| formula | case | theory | remark | result |
|---|---|---|---|---|
| cubic diamond (carbon) | interstitial B ($\mathrm{B_{i}}$), +1 charge state, 1 × 10²⁰ defects per cm³, excluding phonon scattering by free carriers | HSE06 (partly with r²SCAN force constants) + T-matrix and Boltzmann transport | the same calculation in r2SCAN missed its lab check on dopants that give free carriers; from a small supercell, whose images affect the defect strongly | k$_{L}$ (T = 200 K) 1050 W m⁻¹ K⁻¹; k$_{L}$ (T = 400 K) 501 W m⁻¹ K⁻¹; k$_{L}$ (T = 600 K) 437 W m⁻¹ K⁻¹ |
| polar orthorhombic (Pca21) HfO2 with Mg on 3.12% of the cation sites and compensating vacancies on 1.56% of the O sites | (001) film at +3% biaxial strain, one quasi-random Hf31MgO63 cell, single domain, axis 1 the long one and 3 along the polarization as counted from fluorite | DFT (PBEsol) | not checked against measurements | effective piezoelectric coefficient d$_{33}$,f of a clamped film along the film normal -7.87 pm/V |